First-principles data

HSE06 gives a Si dangling bond (backed by two O and one Si) with added OH near the interface of SiO2 on Si(111) (1.4 Å into the amorphous SiO2 from interface 1) (remark: one site in one model; the site was built around H, so may be tight; a lower structure may be missing; not checked against measurements) a passivation reaction energy (negative if exothermic) exchanging atoms with O2 molecules and H2 molecules at a Fermi level at mid-gap of Si of -5.21 eV and a reaction energy for passivation by H2O with release of 1/2 H2 (EF at Si mid-gap, negative = exothermic) of -2.60 eV.